At the r²SCAN+rVV10 level, the (112) surface of SbSe2 (Cmc21) shows a surface energy of 0.36 J/m^2.
According to r²SCAN+U, hexagonal lithium iodate has a r2SCAN+U phonon thermal conductivity in the a direction at room temperature from Boltzmann transport theory of 2.23 W/(m·K), a b-axis lattice thermal conductivity κl at room temperature from Boltzmann transport theory at the r²SCAN+U level of 2.23 W/(m·K), a lattice thermal conductivity along the c axis at room temperature (BTE, r2SCAN+U) of 2.38 W/(m·K), a lattice thermal conductivity along the most conductive direction at room temperature (BTE, r2SCAN+U) of 2.38 W/(m·K), a r2SCAN+U BTE phonon MFP at 50% thermal conductivity accumulation at room temperature of 7.5 nm and an average κL at room temperature without isotope scattering (r2SCAN+U, phonon BTE) of 2.28 W/(m·K). In experiments on LiIO3 (P63), the thermal conductivity is 1.27 W/(m K) (in the basal plane, 300 K) and the thermal conductivity is 0.65 W/(m K) (along c, 300 K).
According to r²SCANh, MgSnAsP (I2_12_12_1, No. 24) has a theoretical band gap Eg of 1.86 eV.
According to r²SCAN+rVV10, Ba3Ge2N2 (P2_1/m, No. 11) has a net magnetic moment μ of 0.00 μB/atom.